At the r²SCAN level, an O atom (bonded to 1 In and 3 Zn; 2.85 Å from the defect) at an O vacancy (charge 0; the missing O was bonded to 1 In, 1 Ga and 2 Zn; nearest metals Zn at 1.6 Å, Zn at 1.6 Å, In at 2.0 Å, Ga at 2.3 Å and Zn at 3.3 Å) in amorphous In-Ga-Zn oxide (In:Ga:Zn = 2:1:3) (remark: not checked against measurements; a learned potential made the glass; with the core hole its sign may differ) shows an O 1s binding energy shift in the initial-state approximation, relative to the O mean in the pristine film of -0.03 eV and a ΔEB(O 1s, initial state) with respect to the same site in the defect-free cell of 0.13 eV.
At the r2SCAN+rVV10 level, the reaction O-H* + O-Al(OiPr)2* → (O)2Al(OiPr)* + iPrOH (later ligand exchange; following O-H* + Al(OiPr)3 → O-Al(OiPr)2* + iPrOH; the grafted Al is bonded to one O and two OH of the surface) on hydroxylated α-Al2O3(0001), with 15.3 bridging OH per nm² (1.37 nm² cell) shows a zero-point correction to the activation barrier of -0.09 eV and a zero-point energy correction to ΔE, products separated of -0.03 eV.
At the DD-r2SCAN level, a nitrogen-for-oxygen substitution next to a phosphorus-for-silicon substitution (N_O–P_Si) in hafnon (hafnium silicate) (minimum-energy configuration at every charge state) (remark: the supercell may bias an open shell's anisotropy; not checked against measurements) shows a rate of change of the formation energy with equibiaxial tensile strain in (001), charge +1, Fermi level at the top of the valence band of -40 meV/%, a dE_f/dε for uniaxial stress ∥ [100] (ε > 0 in tension, q = +1, EF = E_VBM, min. over orientations) of -36 meV/% and a formation energy change per unit tensile strain under [100] uniaxial stress, highest value over orientations, q = +1, EF at the valence band maximum of -2 meV/%.
According to PBEsol on r2SCAN+rVV10 geometries, perovskite BaZrO3 with 1 Ta for Zr and 1 N for O in 8 formula units (lowest arrangement found, stress-free, space group P4, pseudocubic axes a ≤ b ≤ c) (remark: not checked against measurements; its symmetry isn't settled) has a mean Ba Born charge Z* parallel to a of 2.77 e, an average Born dynamical charge of Ba along b of 2.77 e, an average dynamical effective charge of barium in the c direction of 2.71 e, a mean Zr Born charge Z* parallel to a of 6.19 e, an average Born dynamical charge of Zr along b of 6.19 e and an average dynamical effective charge of zirconium in the c direction of 6.26 e.
According to PBEsol, In-doped polar orthorhombic ZrO2 (Pca2₁) with In on 6.25% of cation sites and charge-compensating vacancies on 1.56% of O sites (film orientation (111), biaxial strain 0%, one Zr30In2O63 SQS, switching path: uniform, via tetragonal) (remark: the same calculation in r2SCAN+rVV10 missed its lab check; real films switch at far lower fields) has an Ec (intrinsic, max. path slope, forward) of 8.0 MV/cm and a theoretical intrinsic coercivity from the steepest slope of the polarization-reversal path, backward of 8.4 MV/cm.
At the DD-PBE0 level, Si on a Hf site at the (100) twin boundary of monoclinic HfO2 (charge state 0, one solute atom per 1.10 nm²) (remark: not checked against measurements) shows a solute segregation energy to the energetically preferred site from a substitutional site in bulk HfO2 (negative if bound) of -0.06 eV.
According to B2GP-PLYP-D3(BJ)//ωB97X-D3(BJ), gaseous Zn(dmp)2 (name: bis(3-dimethylaminopropyl)zinc) (remark: not checked against measurements) has an IE_v of 7.35 eV and an IP_ad of 6.44 eV.
At the r2SCAN ΔSCF on r2SCAN+rVV10 geometries level, a Zr atom (in C6H18N3Zr; bonded to 3 N, and to 3 O of the surface) of the adsorbed product of the step O-H* + Zr(NMe2)4 → O-Zr(NMe2)3* + HNMe2 on (001)-oriented monoclinic ZrO2 after surface hydroxylation (7.5 × 10¹⁴ OH/cm² in bridging sites) (areal coverage of 0.93 per square nanometer) (remark: not checked against measurements; the product may have lower forms; less sure for a transition metal in a compound) shows a Zr 3d5/2 core-level shift vs. Zr bonded to 4 N in gas-phase Zr(NMe2)4 of 0.42 eV, an initial-state part of the Zr 3d5/2 shift (relative to Zr bonded to 4 N in gaseous Zr(NMe2)4) of 1.27 eV and a final-state (screening) part of the Zr 3d5/2 shift (relative to Zr bonded to 4 N in gaseous Zr(NMe2)4) of -0.85 eV.
At the LAK on r2SCAN geometries level, a Zn atom (bonded to 4 O; 2.84 Å from the defect) at an O vacancy holding two H (charge +2; as one H on metal and a hydroxyl; the missing O was bonded to 2 In and 2 Zn; nearest metals Zn at 1.9 Å, In at 2.4 Å, Zn at 2.7 Å, In at 2.7 Å and Zn at 3.1 Å) in amorphous In-Zn-O with In:Zn = 1:2 (remark: such values missed their lab check; a learned potential made the glass) shows a ⁶⁷Zn quadrupolar coupling constant C_Q of 19.7 MHz.
According to rev-vdW-DF2, decomposition of Si3H8* to SiH3SiH2SiH2* + H* on Ru/Si-terminated RuSi(110) in the CsCl structure type, preloaded with 7.2 Cl/nm² (A = 0.97 nm²) (remark: the barrier may be too high, as the path starts above the reactants' lowest state; the saddle has no imaginary mode on a rigid slab; the surface itself rearranges; the layer rearranges into a higher form than its reference, and a lower one may exist; the saddle is mainly another motion than the bond's breaking) has a transition-state Si–H bond length for the bond being broken of 2.87 Å, a net Bader charge of the adsorbate at the transition state of 0.53 e and a ZPE correction to the forward barrier of -0.01 eV.
According to HSE06 (relaxed in HSE06), Cl on O's site in amorphous In-Ga-Zn oxide (In:Ga:Zn = 1:3:2) (at an O site originally bonded to Ga at 1.79 Å, Zn at 1.94 Å, Zn at 2.10 Å, In at 2.41 Å) (remark: a learned potential made the glass; not checked against measurements; one site in one model; one of its charges may have a lower form; the ion has left its site, so it's more like an interstitial near a neutral vacancy; includes a lasting rearrangement of the glass) has a trap depth Ec − Et (+/-) of 0.25 eV.
According to HSE06, a vanadium-for-magnesium substitution in magnesium aluminate spinel (remark: this method missed its lab check on levels) has an emission FWHM at 300 K for electron capture in charge state +2 of 0.91 eV.
According to RPBE//rev-vdW-DF2, the reaction Rh(acac)(CO)2(g) + 9/2 chd(g) → Rh(s) + 9/2 C6H6(g) + 4 CO(g) + 2 H2(g) + 3 CH4(g) (acac: acetylacetonate, chd: 1,3-cyclohexadiene) (remark: this method missed its lab check, putting depositions too far uphill) has a reaction energy (electronic) of -0.71 eV, a Gibbs free energy of reaction at 200 °C and 1 bar partial pressure of each gas of -6.63 eV, a Gibbs free energy of reaction at 300 °C and 1 bar partial pressure of each gas of -7.68 eV and a Gibbs free energy of reaction at 400 °C and 1 bar partial pressure of each gas of -8.74 eV.
According to HSE06, As on Si's site next to Mg on Si's site in 4H-SiC in P63mc (4H polytype, charge +1, spin 1, on the hexagonal site of Si and the quasi-cubic site of Si, about Cs symmetry, nucleus: As with 4 C at 1.87 to 1.94 Å, part of the defect, 5.0 Å from the atom with the most spin) has an eQV_zz/h at the ⁷⁵As nucleus of -35.0 MHz, a η of 0.11, a site spin magnetisation (Voronoi-cell integration) of 0.001 electrons and a net p-electron spin within the atom's projector augmented-wave sphere of 0.001 electrons.
At the HSE06 level, Cl_i diffusion in cubic scandium oxide (path: the lowest for long-range travel, charge +1) (remark: not checked against measurements) shows an E_mig of 2.18 eV.
At the r2SCAN on r2SCAN+rVV10 geometries level, the adsorbed product of the step Si-H* + BCl3 → Si-BCl2* + HCl on (2×1)-reconstructed Si0.5Ge0.5(100) with each dimer atom capped by a single H (areal coverage of 0.82 per square nanometer) (remark: one random arrangement of the alloy; the product may have lower forms) shows an adsorbate-induced vacuum level shift relative to the adsorbate-free surface of 0.14 eV.
At the r2SCAN molecular dynamics level, the recoil ejection of Si from the surface of α-cristobalite SiO2(101) with 4.9 single silanols per nm², then modified (OH replaced by Cl: 1.2 per nm²) (kick along the outward normal to the Si atom, which has 4 Si-O bonds to the surface and lies 2.77 Å below the highest atom, 1.63 nm² cell at 0 K, one trajectory after a recoil of 30.48 eV) shows a site-projected magnetic moment of the Si (atomic spheres) at 3.81 fs of 0.00 Bohr magnetons, a site-projected magnetic moment of the Si (atomic spheres) at 7.98 fs of 0.18 Bohr magnetons, a site-projected magnetic moment of the Si (atomic spheres) at 11.64 fs of 0.30 Bohr magnetons, a site-projected magnetic moment of the Si (atomic spheres) at 16.37 fs of 0.11 Bohr magnetons, a site-projected magnetic moment of the Si (atomic spheres) at 21.75 fs of 0.02 Bohr magnetons and a site-projected magnetic moment of the Si (atomic spheres) at 27.96 fs of 0.06 Bohr magnetons.
At the LAK + defect scattering theory level, interstitial N next to a vacancy of Zr in ZrAl in Cmcm (remark: not checked against measurements; only metastable, as the same atoms are lower as a pair) shows an average residual resistivity per at.% over crystal directions, dilute limit of 52.5 μΩ cm per at.%.
According to PBEsol ΔSCF on r2SCAN+rVV10 geometries, a surface Si atom (bonded to 3 Si, and to F of the adsorbate; 1.3 Å below the adsorbate-free surface's top heavy atom) beside reacted XeF2 (split into Xe (with no bond to the surface) and 2 × F (on Si)) on Si(111), with one Cl on each top Si atom (coverage 0.87 per nm²) (remark: its lab check passed, but had no case like this; other products may be lower) has a Si 2p3/2 binding energy (referenced to the vacuum level of the adsorbate-free surface, calibrated to one measured line) of 105.81 eV and a Si 2p3/2 core-level shift with respect to the substrate line of 0.68 eV.
According to HSEsol, a fluorine-for-oxygen substitution next to a scandium-for-hafnium substitution (F_O–Sc_Hf) in HZO in Pc, #7 (atomically ordered alloy, global-minimum geometry for each charge state q) (remark: not checked against measurements) has a lowest eigenvalue of the elastic dipole tensor in charge state 0 (positive for lattice expansion) of -2.3 eV, a second-largest principal component of the elastic dipole tensor for charge state 0 (positive if the defect expands the lattice) of 0.9 eV and a largest eigenvalue of the defect force-dipole tensor at charge 0 (positive when the defect expands the lattice) of 2.3 eV.
According to r2SCAN+rVV10, TiO2:Sc,P (rutile, 1 Sc_Ti + 1 P_Ti in 16 f.u.) (putative ground state (lowest found), stress-free, Fmm2) (remark: not checked against measurements) has an average Ti–ligand bond length of 1.949 Å, a shortest Ti–ligand distance of 1.852 Å, an effective coordination number of Ti of 5.9, a maximum displacement of titanium atoms from their ideal sites of 0.06 Å, an average P–ligand bond length of 1.736 Å and a shortest P–ligand distance of 1.719 Å.
According to r²SCAN, F on O's site next to interstitial H in ZrSiO4 in I41/amd (charge 0) (remark: such values missed their lab check) has an O 1s EB(defective) − EB(pristine) in the initial-state picture for an atom 2.3 Å from the defect centre of 0.02 eV, an O 1s EB(defective) − EB(pristine) in the initial-state picture for an atom 2.6 Å from the defect centre of -0.14 eV, an O 1s EB(defective) − EB(pristine) in the initial-state picture for an atom 2.7 Å from the defect centre of 0.05 eV, an initial-state O 1s BE shift vs. the perfect crystal (avg. of 3 atoms, 2.8 Å from defect center) of 0.02 eV, an O 1s EB(defective) − EB(pristine) in the initial-state picture for an atom 2.9 Å from the defect centre of -0.38 eV and an initial-state O 1s BE shift vs. the perfect crystal (avg. of 2 atoms, 3.2 Å from defect center) of -0.04 eV.
According to LAK ΔSCF on r2SCAN geometries, a Zr atom (bonded to 7 O at 2.00 to 2.53 Å and 1 N at 2.39 Å; bonded to the added N; 2.8 Å into the orthorhombic Hf0.5Zr0.5O2 from the electrode's outer plane that the polarization points away from) at interstitial N (1.4 Å outside the electrode's outer plane that the polarization points away from) in a stack of orthorhombic Hf0.5Zr0.5O2 between TiN(111) electrodes with 5.6 more O per nm² (remark: atoms' shifts narrowly missed their lab check; one small model of the interface; the oxide has a head-to-head domain wall; includes a wider rearrangement of the stack; atoms move off their sites; a final state screened by an electron from the metal, up to 1 eV under the poorly screened one; the oxide's binding energies are probably too high) has a Zr 3d binding energy relative to gas-phase ZrF4 (solid referenced to the Fermi level, gas to the vacuum level) of -9.28 eV.
According to rev-vdW-DF2, the reaction CoCp(CO)2* → CoCp(CO)* + CO* on Co/Si-terminated CoSi(100) precovered with 5.1 I per nm² (A = 1.56 nm²) has a transition-state Co–O bond length for the bond being broken of 2.65 Å, a magnitude of the imaginary frequency at the transition state in the rigid-slab approximation of 121 cm-1, a net Bader charge of the adsorbate at the transition state of -0.44 e and a ZPE correction to the forward barrier of -0.06 eV.